Computed values

r²SCAN run on Pd5 Pt5 Ti2 (space group C2/m), neutral vacancy on the Pd sublattice finished: change in net magnetic moment per vacancy = 0.00 Bohr magnetons
r2SCAN+U run on MgFe2O(PO4)2 (space group Pnma), neutral O vacancy finished: change in net magnetic moment per vacancy = 2 Bohr magnetons